{"compound": "PTeZr2", "space_group": "P6_3/mmc", "system": "no spin", "method": "r²SCAN", "formation energy per atom [eV per atom]": -1.08}
{"compound": "Cu2KS4Ta", "space_group": "Ama2", "method": "r2SCAN+rVV10", "mean atomic volume [Å³/atom]": 22.9}
{"compound": "Hg3Th", "space_group": "P6_3/mmc", "experiment": "Hg3Th (Ni3Sn type, P63/mmc): density 14.39 g/cm³ (calculated from X-ray lattice parameters)", "method": "GGA-PBEsol", "density [g/cm3]": 14.45, "Fermi-level density of states [per eV per atom]": 0.53}
{"compound": "NNaSn", "space_group": "P6_3mc", "method": "r²SCAN", "DOS effective mass of electrons m_de [m₀]": 0.22, "lightest principal electron mass [m₀]": 0.22, "largest principal value of the conduction-band effective mass tensor [m₀]": 0.24, "energy separation to the next conduction band at the CBM [eV]": 1.47, "DOS effective mass m_d* for holes [m₀]": 6.90, "effective hole mass m_h* along the direction of smallest mass [m₀]": 0.53}